the gas-phase dissociative electron attachment e⁻ + SbH2(SH) → SbH(SH) + H⁻ by ωB97M-V//ωB97X-D3(BJ) (remark: not checked against measurements) → thermochemical threshold energy at 0 K 1.88 eV
CH3C(CH2)(CH3)N(ads) → CH3C(CH3)N(ads) + CH2(ads) on Mo(111) by rev-vdW-DF2 (remark: not checked against measurements) → reaction energy (each species adsorbed separately) -0.10 eV
HfO2/Ge(001) interface, O atom (bonded to 3 Hf at 2.16 to 2.23 Å; 1.5 Å into the amorphous HfO2 from the interface) in a stack by r2SCAN ΔSCF on HSE06 geometries (remark: atoms' shifts narrowly missed their lab check; one small model of the interface) → core-level O 1s binding-energy shift (relative to the mean line inside the amorphous HfO2) -0.79 eV
monoclinic (P21/c) ZrO2 with Ta on 6.25% of the cation sites and N on 3.12% of the anion sites, stress-free, one quasi-random Zr30Ta2O62N2 cell by DFT (PBEsol) → mean static permittivity (at fixed strain) 21.2, lowest principal static permittivity (at fixed strain) 17.1, middle principal static permittivity (at fixed strain) 22.6, highest principal static permittivity (at fixed strain) 23.9
isolated neutral Ge–Kr diatomic system, lowest-energy state found, with respect to the isolated atoms by scalar-relativistic LDA (remark: not checked against measurements) → interaction energy (0.6 Å apart) 1045.0 eV, interaction energy (0.7 Å apart) 579.8 eV, interaction energy (0.8 Å apart) 338.5 eV, interaction energy (0.9 Å apart) 209.8 eV, interaction energy (1 Å apart) 136.0 eV, interaction energy (1.1 Å apart) 90.42 eV
AlH(CH3)2F on Al-terminated RuAl(100) with 13.0 F atoms per nm² preadsorbed, surface cell area 1.07 nm² by rev-vdW-DF2 (remark: the surface itself rearranges; the layer rearranges into a higher form than its reference, and a lower one may exist) → shortest bond from adsorbate F to surface Al 1.82 Å, shortest bond from adsorbate H to surface Al 1.72 Å, Al-C bond length within the adsorbate 1.95 Å, Al-F bond length within the adsorbate 1.88 Å, Al-H bond length within the adsorbate 1.81 Å
Au_5 cluster on uncovered β-Si3N4(0001), lowest-energy isomer identified, without surface reaction by rev-vdW-DF2 (remark: the same calculation in r2SCAN+rVV10 missed its lab check; the surface is metastable, as it has a lower form) → binding energy per atom against isolated adatoms (positive if bound) 0.60 eV, energy to detach one atom as an isolated adatom 0.66 eV, energy per atom relative to the bulk metal 0.29 eV, binding energy per atom against free atoms (positive if bound) 3.08 eV, energy to split into adsorbed clusters of 3 and 2 atoms 0.22 eV
H-covered Ru(0001) (θ = 1 ML, fcc sites), N atom (in C9H24NO3Si, which has no bond to the surface; bonded to 3 H and C; donating an H bond to O) of reacted (3-aminopropyl)triethoxysilane (turned into C9H24NO3Si (with H from the slab, with no bond to the surface)), coverage 0.63 × 10¹⁴ cm⁻² by PBEsol ΔSCF on r2SCAN+rVV10 geometries (remark: not checked against measurements; other products may be lower; a charge-transfer final state, so the main line may lie higher) → core-level N 1s binding-energy shift (relative to N bonded to 2 H and C in gaseous APTES, after adding the adsorbate-free surface's work function) 2.23 eV
Cl⁻ attack on a Ti(OH)3-OTi(OH)3 cluster representing TiO2 with Ti–O bond rupture in aqueous medium, 1 M etchant, 3 more waters treated explicitly, bond from the metal to the incoming group forms first by ωB97M-V/C-PCM//B3LYP-D4 (remark: this method missed its lab check; the metal has fewer neighbors than in many solids, so may react far more easily than its film; the metal may hold too few waters; ωB97M-V's barriers on metals are below measured ones; forms with a further bridge, which can be much lower, were left out) → Gibbs energy barrier at 25 °C (largest rise from the reactants or any minimum reached first) 64.5 kJ/mol, log10 of the Eyring rate per bond in s⁻¹ (25 °C, 1 mol/L of etchant) 1.5
Ga(AsH3)⁻ + Cl dissociation channel of electron attachment to an isolated GaCl(AsH3) molecule by ωB97M-V//ωB97X-D3(BJ) (remark: not checked against measurements) → thermochemical threshold energy at 0 K 4.45 eV
organosilicate glass (SiCOH) with CH3/Si = 1/3 (Si30C10O55H30 model), reaction Si-CH3 + NH3 → Si-NH2 + CH4 of one molecule with one Si-CH3 bond, for a single bond of 1.83 Å chosen as representative, the attacked Si having 3 O and 1 C nearest neighbours and the leaving C having 3 H and 1 Si at 108°, 112° and 113° to the bond, molecule adjacent prior to reaction by r2SCAN+rVV10 (remark: the glass is a bond-switching model) → distance from the attacked Si to the leaving C 1.83 Å, distance from the attacked Si to the molecule's N 3.55 Å, distance from the molecule's N to the transferred H 1.02 Å, distance from the leaving C to the transferred H 4.24 Å
O-deficient t-Hf0.5Zr0.5O2 (P42/nmc) with 1.56% of O sites vacant and uncompensated, polar-phase (001) in-plane lattice, ε_∥ = 0%, this phase in its lowest-energy epitaxial orientation, single quasirandom Hf16Zr16O63 supercell by DFT (PBEsol) (remark: the same calculation in r2SCAN+rVV10 missed its lab check) → mean static permittivity (at fixed strain) 76.0, static permittivity normal to the film (at fixed strain, with its fourfold axis in the film's plane) 105.4, lowest principal static permittivity (at fixed strain) 18.7, middle principal static permittivity (at fixed strain) 94.4, highest principal static permittivity (at fixed strain) 114.9
α-Al2O3 (R-3c), interstitial H next to interstitial H, charge +2, atom: O with 1 H at 0.99 Å and 3 Al at 1.90 to 2.03 Å, 1.0 Å from the defect by PBEsol ΔSCF on r2SCAN geometries (remark: such values missed their lab check) → core-level O 1s binding-energy shift (relative to the perfect crystal) 2.33 eV
TiO2 in the anatase structure, (100)-oriented film under -2% biaxial strain, space group Imma by r2SCAN+rVV10 (remark: not checked against measurements) → share of O in the valence band edge 0.97, share of Ti in the conduction band edge 0.98
cubic In2O3, nitrogen-on-oxygen substitution adjacent to a silicon-on-indium substitution, charge 0, on the In site with 6 O at 2.13 to 2.23 Å, atom: Si with 3 O at 1.71 to 1.72 Å and 1 N at 1.72 Å, part of the defect by HSE06 ΔSCF on r2SCAN geometries (remark: such values missed their lab check; the frozen core may make Si's shifts 10 to 20% too large) → core-level Si 2p binding-energy shift (relative to Si on In's site at charge +1) -1.33 eV
sinoite (Si2ON2), selenium-on-oxygen substitution by DD-RSH-CAM (remark: this charge state isn't settled) → distance from the Se atom to its nearest neighbour, N (charge +2) 2.30 Å, displacement of the Se atom from the lattice site (charge +2) 1.28 Å, distance from the Se atom to its nearest neighbour, Si (charge +1) 2.28 Å, displacement of the Se atom from the lattice site (charge +1) 0.95 Å, distance from the Se atom to its nearest neighbour, Si (charge 0) 2.19 Å, displacement of the Se atom from the lattice site (charge 0) 0.90 Å